amorphous SiO2 with 4.1 OH/nm², reaction O-H* + (O)2WF4* → (O)3WF3* + HF (later ligand exchange; following O-H* + WF6 → O-WF5* + HF and then O-H* + O-WF5* → (O)2WF4* + HF; the grafted W is bonded to two O of the surface), 1.45 nm² supercell; transition-state theory on r2SCAN+rVV10 (remark: this method missed its lab check on barriers; a higher saddle may lie on the way; may be largely strain; one patch of a glass that a learned potential made); log10(k/s⁻¹) at 100 °C -14.5; log10(k/s⁻¹) at 200 °C -8.9; log10(k/s⁻¹) at 300 °C -5.3; log10(k/s⁻¹) at 400 °C -2.8
Xe + Hg system (two neutral atoms in free space), lowest-energy electronic solution found, vs. two non-interacting atoms; scalar-relativistic MP2 (remark: not checked against measurements); interatomic potential energy U(r) at r = 1 Å 375.6 eV; interatomic potential energy U(r) at r = 1.1 Å 241.7 eV; interatomic potential energy U(r) at r = 1.2 Å 157.8 eV; interatomic potential energy U(r) at r = 1.3 Å 104.7 eV; interatomic potential energy U(r) at r = 1.4 Å 70.68 eV; interatomic potential energy U(r) at r = 1.5 Å 48.40 eV
cubic CoSi2 (cobalt disilicide) (space group Fm-3m), C1 fluorite lattice, compression ∥ [111], all other σ_ij = 0; r2SCAN meta-GGA (remark: past the first instability in r2SCAN); E_strain at 8% compressive strain 79.6 meV atom⁻¹; E_strain at 10% compressive strain 129.5 meV atom⁻¹; E_strain at 12% compressive strain 194.0 meV atom⁻¹; E_strain at 14% compressive strain 275.3 meV atom⁻¹; E_strain at 16% compressive strain 374.8 meV atom⁻¹; E_strain at 18% compressive strain 491.4 meV atom⁻¹
loss of one H atom from adsorbed PH3 to the Rh(111) surface, leaving PH2* and H*; harmonic transition-state theory on r2SCAN+rVV10//rev-vdW-DF2 (remark: the same calculation in rev-vdW-DF2 missed its lab check on barriers; the saddle is mainly another motion than the bond's breaking; the slab's lower magnetic state isn't used); decadic logarithm of the forward rate coefficient in s⁻¹ at 200 °C 11.4; decadic logarithm of the forward rate coefficient in s⁻¹ at 300 °C 11.5; decadic logarithm of the forward rate coefficient in s⁻¹ at 400 °C 11.6; log10 of the reverse reaction rate per site in s⁻¹ at unit coverages and 300 °C 3.4; log10 of the reactive uptake coefficient per gas-surface collision at T = 300 °C 0.0
a shorted capacitor of monoclinic (P21/c) HfO2 (001) between Mo(110) electrodes, 8 cation planes thick, clamped to the polar phase's lattice, twofold axis a along the polar phase's long axis, bcc Mo strained to fit the film, abrupt single-domain model, planes counted from an interface, mean of both sides; r2SCAN+rVV10 (remark: not checked against measurements); average cation charge from Bader analysis in cation layer 1 2.41 e; average cation charge from Bader analysis in cation layer 2 2.64 e; average cation charge from Bader analysis in cation layer 3 2.64 e; average cation charge from Bader analysis in cation layer 4 2.64 e
cubic Al (aluminum) (space group Fm-3m), complex of substitutional Ru_Al with off-centre F_Al, supercell of 108 sites, pair distance 4.35 Å, ideal sites 2.82 Å apart, no shared host neighbours, F with 3 neighbouring Al; r2SCAN meta-GGA; change in total relaxation volume on association of the two defects 1.6 Å3; maximum host-atom displacement 0.19 Å; partial charge on ruthenium from Bader analysis -3.41 e; minimum Ru-Al distance 2.64 Å; Ru off-site displacement 0.14 Å; partial charge on fluorine from Bader analysis -1.05 e
S substituting for Sc at the Σ11 (113)[1-10] symmetric tilt grain boundary in L12 Al3Sc, solute concentration per unit boundary area: 0.9 nm⁻²; DFT (PBEsol) (remark: not checked against measurements); lowest segregation energy relative to the same kind of site in bulk Al3Sc (negative if bound) -1.41 eV
clean W(110) surface, reaction SiH2I2 → SiH2I* + I* at a full inhibitor layer of aniline (bound by aniline → C6H6N* + ½ H2; 2.0 per nm²), less one molecule per cell,, surface cell area 1.48 nm²; optB88-vdW//r2SCAN+rVV10 (remark: not checked against measurements; other bonds change too); final-state energy with products adsorbed, relative to reactants at infinite separation -4.59 eV
antipolar o-HfO2 (Pbca) with 3.12% Ca cation substitution compensated by 1.56% vacancies on the O sublattice, film constrained in plane to the (001) net of the polar phase, biaxially strained by 0%, own lowest-energy orientation, alloy modeled by one Hf31CaO63 SQS; HSE06 on r2SCAN+rVV10 geometries (remark: not checked against measurements); HOMO offset relative to the polar Pca2_1 film, with levels aligned at the anions -0.09 eV; conduction band edge relative to that of the polar Pca21 film, with levels aligned at the anions 0.16 eV
aqueous half-reaction [Sn(H2O)6]⁴⁺ + 2 e⁻ ⇌ [Sn(H2O)5]²⁺ + H2O; LC-ωPBE-D3(BJ)/SMD//B3LYP-D4 with no outer waters and a literature proton hydration energy (remark: the same calculation in ωB97M-V/SMD missed its lab check; the method's mean absolute error on like measurements is 0.44 V); standard-state reduction potential referenced to SHE 1.18 V
extra Co atom in organosilicate glass (SiCOH) with one methyl group to each Si, -1 charge state, Fermi level at the middle of the gap, averaged over supercells using the most stable site in each; r2SCAN meta-GGA (remark: not checked against measurements; the glass is a bond-switching model); solution energy with respect to elemental bulk Co 4.86 eV; solution energy relative to an isolated Co atom 0.24 eV
gas-phase dissociation MoCl4(OEt)⁺ → MoCl4 + OEt⁺ (rearranged); ωB97M-V//ωB97X-D3(BJ) (remark: not checked against measurements; far from the other functionals; the ion is at best metastable); energy of dissociation at 0 K -0.35 eV